HSE06 predicts that Sn₂Zn₁₃Pt₂₀Mg₅ [P1, #1] (well-separated dopants) has a mean density of states in a window of roughly ±0.4 eV centred on EF of 0.184 states/eV per atom.

LDA gives Zr₃HfSe₈ [R3̄m, #166] (remark: doubtful: it includes the strain energy of another functional's geometry) an E_mix (ref. ZrSe₂ and HfSe₂, both R3̄m) of 0.191 meV atom⁻¹.

HLE16 gives Al substituting for Ga in H3GaNF3 [C2] (1 in 6) (remark: doubtful: the cells may differ in a second way, such as a distortion that only some of them made, so their differences needn't come from the stated change) a calculated largest energy gap near the Fermi level of 7.021 eV and a calculated energy separation between the highest filled and lowest empty states of 7.021 eV.

r²SCAN gives SnRh₃ [Fmmm, #69] a volume per atom of 15.1 Å³ per atom.

r²SCAN gives Sn₆Pb₆S₈TeSe₃ [Cm, #8] (remark: doubtful: it includes the strain energy of another functional's geometry) an E_mix (ref. Pb₃Sn₃S₄Se₂ and Pb₃Sn₃S₄Te₂, both P3m1) of 3.918 meV atom⁻¹.

r2SCAN+SOC predicts that the PtRb₄As₂ (112̄0) surface [R3̄m, #166] (14.5-Å-thick slab) (remark: doubtful: it includes the strain energy of another functional's geometry) has an E_surf of 0.29 J/m^2.

LDA predicts that a sheet of ZrHfS₂Te₂ [P2/m, #10] (layer count 2) has a work function φ of 5.34 eV.

PET-OMAD-S (machine-learned potential) gives the K₅RbP₂ (112̄0) surface [P3m1, #156] (11.3-Å-thick slab) an E_surf of 0.22 J/m^2.

HSE06+D3 gives As₂OS₂ [C2/m, #12] a calculated energy gap of 2.21 eV.

HSE06 gives Sb(Te) (site 3 of 3) in Cu₂SiTe₃ [Cc, #9] (1 of 18 replaced) a calculated largest energy gap near the Fermi level of 0.768 eV and a calculated energy separation between the highest filled and lowest empty states of 0.000 eV.

GGA-PBEsol gives the MoNb₄ (101) surface [I4/m, #87] (8.8-Å-thick slab) an E_surf of 2.91 J/m^2.

G0W0+BSE predicts that a sheet of MoSeTe [P6₃mc, #186] (1 layer thick) has an Eb (lowest direct exciton) of 0.453 eV and a spectral position of the lowest-energy bright exciton of 1.744 eV.

MACE-MPA-0 (machine-learned potential) gives NaZn2InS4 [Cm] a bulk elastic modulus of 44 GPa.

HSE06 predicts that the AlCu₂Ba (112̄0) surface [R3̄m, #166] (12.8-Å-thick slab) has a work function φ of 2.92 eV.

PET-OMat-S (machine-learned potential) gives Ru₃VTe₆ [R3̄, #148] a volume per atom of 22.6 Å³ per atom.

SG4 gives Zn(Pt) (site 1 of 5) in AuPt₁₂Sb₃ [P4/mmm, #123] (1 of 24 replaced) (remark: doubtful: it includes the strain energy of another functional's geometry) a substitution energy of -0.94 eV.

MS0 gives a neutral As vacancy (site 2 of 2) in Ga4As3Sb [Pmm2] (32-atom cell) a net magnetic moment of the simulation cell (spin only) of 0.926 Bohr magnetons and a maximum spin magnetic moment on a single atom of 0.087 Bohr magnetons.

optPBE-vdW gives neutral Pd(P) in Pd₃MgP [P1̄, #2] (30 atoms per supercell) a mean density of states in a window of roughly ±0.4 eV centred on EF of 0.412 states/eV per atom.

GGA-PBEsol predicts that Ni₂PtTi₂ [P4/mbm, #127] has a second-order elastic constant C33 of 269.5 GPa, a second-order elastic constant C44 of 89.65 GPa, an isotropic Poisson ratio (VRH) of 0.309, a longitudinal wave speed cL in a polycrystal of 5.616 km/s, a transverse acoustic velocity vT in polycrystalline form of 2.951 km/s and a Debye temperature ΘD from the average sound velocity of 415.9 K.

HSE06 gives a (110) film of ZrRhCuIn (about 9 Å thick, with Au for the outermost Cu) a work function φ of 4.13 eV.

TM predicts that Ga(Cd) in stannite-type CdCu₂SiTe₄ (1 of 4 replaced) has a calculated energy separation between the highest filled and lowest empty states of 0.000 eV.

HISS gives a neutral Li interstitial in CrPSe4 [P-1] (36-atom cell) a calculated energy separation between the highest filled and lowest empty states of 0.906 eV, a net magnetic moment of the simulation cell (spin only) of 19 Bohr magnetons and a maximum spin magnetic moment on a single atom of 3.645 Bohr magnetons.

r2SCAN+D4 gives Ba(Rb) (7-fold site) in LiRb₂AsO₄ [P2₁, #4] (1 of 8 replaced) (remark: doubtful: it includes the strain energy of another functional's geometry) a substitution energy of -0.32 eV.

r2SCAN+SOC predicts that the Al₆Au₃Sr₂ (101̄0) surface [P6̄2m, #189] (13.7-Å-thick slab) has a calculated energy gap of 0.00 eV.